[LDA] hexagonal Zr3O (P6_322), Pd_Zr, 1 in 18: near-Fermi-level density of states (DOS, window half-width ≈ 0.4 eV) = 0.729 states/eV per atom
[r2SCAN+rVV10] tetragonal Sc2PtPd (P4/mmm), Mn_Sc, 1 in 16: near-Fermi-level density of states (DOS, window half-width ≈ 0.4 eV) = 0.574 states/eV per atom, DOS spin polarization near EF = -1.22 %, total magnetic moment per cell = 4.765 Bohr magnetons, highest spin magnetic moment among all atomic sites = 4.385 Bohr magnetons
[r²SCAN] monoclinic TlAuSe (C2/m), P_Se, 1 in 12: near-Fermi-level density of states (DOS, window half-width ≈ 0.4 eV) = 0.157 states/eV per atom
[r2SCAN+D3(BJ)] monoclinic MgAu6Zn5 (C2/m), neutral V_Zn (site 3 of 3), 24-atom cell (remark: doubtful): near-Fermi-level density of states (DOS, window half-width ≈ 0.4 eV) = 0.233 states/eV per atom